DFT results

At the r2SCAN+SOC level, trigonal Rh2MgSrGe2 [P-3m1] shows a density of states within about 0.2 eV of the Fermi level of 0.524 states/eV per atom. At the PBEsol level, monoclinic Nb2Cu4TlKS8 [Pm] shows a volume of 22 Å³ per atom.